r2SCAN+rVV10 on r2SCAN geometries predicts that amorphous Si$_4$O$_5$N$_2$ with one added In atom (mean over cells' lowest sites) (remark: not checked against measurements; a learned potential made the glass; inside a band) has a (+3/+2) triple donor level above the valence band of -0.65 eV.
G0W0 from r2SCAN + r2SCAN relaxation energies gives interstitial F in Ta$_3$N$_5$ (space group Cmcm, #63) (remark: a lower state may be missing; the guest may have taken a host atom's site; not converged with the cell's size; not checked against measurements) a (+3/+1) transition level above the valence band of 0.68 eV.
r2SCAN+rVV10 with spin–orbit coupling gives vacancy–substitutional complex V_Se–Ta_Mo in a freestanding 2H-MoSe$_2$ sheet (remark: such values missed their lab check) a (0/-1) acceptor level above the valence band of 0.38 eV, a (0/-1) acceptor level below the conduction band of 1.08 eV, a (0/-1) charge transition level relative to the vacuum level of -5.10 eV, a (-1/-2) double acceptor level above the valence band of 2.12 eV, a (-1/-2) double acceptor level below the conduction band of -0.65 eV and a (-1/-2) charge transition level relative to the vacuum level of -3.36 eV.
HSE predicts that a Re-for-Ga substitution in InGaZnO$_4$ (space group P2/m, #10) (with its cations ordered, net spin 0 μB at charge +4 and 1 μB at charge +3) has a (+4/+3) transition level above the valence band of 0.55 eV and a (+4/+3) transition level below the conduction band of 2.46 eV.
rev-vdW-DF2 predicts that Mg on Sn's site in free-standing monolayer 1T-SnS2 (remark: such values missed their lab check) has a (0/-2) transition level above the valence band of 1.32 eV, a (0/-2) transition level below the conduction band of 0.17 eV and a (0/-2) charge transition level relative to the vacuum level of -5.63 eV.
HSE predicts that the N_O defect in a-Ga-Zn-O (Ga/Zn = 1/2) (at an O site originally bonded to Ga at 1.89 Å, Zn at 1.96 Å, Zn at 2.01 Å, Zn at 2.02 Å) (remark: a learned potential made the glass; not checked against measurements, and a related check on crystals missed; one site in one model) has a (+1/-1) transition level above the valence band of 1.95 eV.
r2SCAN+rVV10 gives a vacancy of Se beside a vacancy of Se in the same plane in free-standing monolayer SnSe (puckered) (remark: one charge is never the lowest in HSE06 (negative U); such values missed their lab check) a (0/-1) acceptor level above the valence band of 1.00 eV, a (0/-1) acceptor level below the conduction band of 0.38 eV and a (0/-1) charge transition level relative to the vacuum level of -3.65 eV.
r2SCAN with HSE06 band edges gives Ir on Zr's site in ZrO2 (space group P42/nmc) (remark: spin-orbit coupling matters here, and is left out; less sure for a partly filled d or f shell; the host's gap may be too narrow) a (+5/+2) transition level above the valence band of 1.21 eV, a (+5/+2) transition level below the conduction band of 4.50 eV, a (+2/+1) double donor level above the valence band of 1.83 eV, a (+2/+1) double donor level below the conduction band of 3.88 eV, a (+1/0) donor level above the valence band of 2.27 eV and a (+1/0) donor level below the conduction band of 3.44 eV.